First-principles data

[RPBE//rev-vdW-DF2] HCOOH* → COOH* + H* on Ru(10-15) precovered with 8.9 O/nm², surface cell area 1.35 nm² (remark: the layer rearranges into a higher form than its reference, and a lower one may exist; the search may have missed a lower arrangement of the layer; the clean surface's value is doubtful): energy of the transition state less that on the clean surface, both relative to the gas = 1.18 eV